First-principles data

Task: estimate the r²SCAN result for a nanosheet of GaInSe2 (remark: doubtful).
Answer: CBM depth below vacuum 4.14 eV

Task: estimate the PBEsol result for a nanosheet of AlSe (keeping the GaSe lattice).
Answer: CBM depth below vacuum 3.94 eV

Task: estimate the HSE06@PBE result for a sheet of BiSb3Se2Te4.
Answer: CBM depth below vacuum 4.28 eV

Q: What does rVV10 give for a sheet of GeSn3O4?
A: The CBM depth below vacuum is 2.90 eV.

Q: What does PBE give for a nanosheet of GaS (in-plane uniaxial ε = +1.5%, ⊥ shortest lattice translation)?
A: The CBM depth below vacuum is 4.04 eV.

Task: estimate the r²SCAN result for a sheet of ScBiSb2Te6 (+0.5% biaxial strain in its plane) (remark: doubtful).
Answer: CBM depth below vacuum 3.97 eV

Task: estimate the PBE result for a nanosheet of CrI3.
Answer: CBM depth below vacuum 4.28 eV

Task: estimate the optB88-vdW result for a nanosheet of PbSe.
Answer: CBM depth below vacuum 3.31 eV

Task: estimate the LDA result for a nanosheet of GaInAl2TeSe3 (biaxial in-plane strain ε = +1%) (remark: doubtful).
Answer: CBM depth below vacuum 4.22 eV

Task: estimate the HSE06 result for a nanosheet of MoWO6 (remark: doubtful).
Answer: CBM depth below vacuum 7.91 eV

Task: estimate the PBE result for a sheet of GaSbSeTe2 (remark: doubtful).
Answer: CBM depth below vacuum 5.15 eV

Q: What does HSE06 give for a nanosheet of SnGeSe2 (biaxial in-plane strain ε = +1%) (remark: doubtful)?
A: The CBM depth below vacuum is 3.50 eV.

Task: estimate the r²SCAN result for a nanosheet of TlBr (biaxial in-plane strain ε = +1.6%).
Answer: CBM depth below vacuum 2.37 eV

Q: What does LDA+U give for a nanosheet of MnCl3?
A: The CBM depth below vacuum is 6.51 eV.

Q: What does HSE06@PBE give for a nanosheet of Sb2S3 (ε = +4.8% along the shortest lattice translation, zero transverse strain)?
A: The CBM depth below vacuum is 5.30 eV.

Task: estimate the PBEsol result for a nanosheet of WSSe (biaxial in-plane strain ε = +1%) (remark: doubtful).
Answer: CBM depth below vacuum 4.16 eV

Task: estimate the PBEsol result for a nanosheet of GeS (biaxial in-plane strain ε = +2.4%).
Answer: CBM depth below vacuum 3.41 eV

Task: estimate the rVV10 result for a nanosheet of InCuP2Se6.
Answer: CBM depth below vacuum 4.54 eV

Task: estimate the r2SCAN+rVV10 result for a nanosheet of SnSe (keeping the GeSe lattice).
Answer: CBM depth below vacuum 3.16 eV

Task: estimate the r²SCAN result for a sheet of HfS3 (+1.6% biaxial strain in its plane).
Answer: CBM depth below vacuum 4.69 eV

Task: estimate the MS2 result for a sheet of SnGeS2 (on the lattice of SnGeSe2).
Answer: CBM depth below vacuum 3.77 eV

Task: estimate the PBE result for a nanosheet of HfS2 (uniaxial ε = -2% along the shortest lattice translation).
Answer: CBM depth below vacuum 5.14 eV

Q: What does PBE+D3 give for a nanosheet of GeC (uniaxial ε = -0.8% along the shortest lattice translation)?
A: The CBM depth below vacuum is 2.41 eV.

Task: estimate the HSE06 result for a sheet of WSeTe.
Answer: CBM depth below vacuum 3.25 eV